Simulation summary

At the PW91 level, Cu6SbAsSe8 (space group Amm2) (remark: doubtful: it includes the strain energy of another functional's geometry) shows an energy of mixing from Cu3SbSe4 and Cu3AsSe4 in the I-42m structure of 1.772 meV/atom.